Compound	Case	Method	Remark	Result
gas-phase dissociation Ni(CO)3(py)⁻ → Ni(CO)3⁻ + pyridine	py: pyridine	ωB97M-V//ωB97X-D3(BJ)	not checked against measurements; the double hybrid and the other functionals disagree	E_diss at 0 K 0.07 eV
bare Cu(111)	surface Cu atom (bonded to 9 Cu, and to F of the adsorbate; 0.1 Å above the adsorbate-free surface's top heavy atom; one of 6 alike) beside intact adsorbed IF5, coverage 1.14 per nm²	RPBE ΔSCF on r²SCAN+rVV10 geometries	its lab check passed, but had no case like this; partly dissociated, with a bond stretched by over 18%	binding energy Eb of the copper 2p3/2 level with respect to the Fermi energy after calibration to one experimental line 932.40 eV; Cu 2p3/2 binding energy shift relative to the substrate peak -0.41 eV